First-principles data

crystal, symmetry, functional, remark, result
monoclinic CsGePuTe3, P2_1/m, r2SCAN+rVV10, -, total magnetic moment per atom 0.83 μ_B/atom
Zr3CN2, Immm, DFT (r2SCAN), -, Zr 4d projected DOS at the Fermi level (states/eV per Zr atom) 0.44; C 2p projected DOS at the Fermi level (states/eV per C atom) 0.11; N 2p projected DOS at the Fermi level (states/eV per N atom) 0.11
tetragonal AcO7Rb2Ta2, I4/mmm, DFT (r2SCAN), -, Im ε_inter at ħω = 3 eV 0.01; Im ε_inter at ħω = 5 eV 0.34
Ca2Pd6As, R-3m, DFT (r2SCAN), "metallic, and in good metals electrons carry most of the heat", "Pugh's ratio B/G 3.54; vl 4.42 km/s; transverse sound velocity 2.00 km/s; average sound speed v_avg 2.26 km/s; Debye temperature θD 256 K; κL,min 0.68 W m-1 K-1"